r²SCAN gives the (10-10) C36 Ni2Mg surface (remark: on (10−10), next to Mg and Ni, at a higher saddle than the lowest, with the bond at 1.76 Å) a CO2 dissociation TS energy (r2SCAN) of -1.15 eV.
r²SCAN gives the (111) surface of FeNi7 (space group Fm-3m) (remark: on the FeNi3 side of (111), C next to Ni, O to Fe and Ni, at a higher saddle than the lowest, with the bond at 1.70 Å) a CO2 dissociation TS energy (r2SCAN) of 0.21 eV.
r²SCAN predicts that the (1 1 0) gallium antimonide surface (remark: on (110), C next to Ga, O to Ga and Sb, at a higher saddle than the lowest, with the bond at 1.73 Å) has a CO2 dissociation TS energy (r2SCAN) of 1.75 eV.